Calculated properties

oxygen interstitial close to the amorphous Al$_2$O$_3$/amorphous InGaZnO$_4$ interface, 4.4 Å deep in the amorphous InGaZnO$_4$ measured from interface #1, number of bonds: 2 to O for charge +2 e, 2 to Ga and 1 to Zn for charge -2 e | TASK (remark: one site in one model; includes a wider rearrangement of the stack; the defect moves or rebonds away from this site; not converged with the cell's size; the same calculation in HSE06 missed its lab check) | effective correlation energy U for defect charge q = -1: -0.02 eV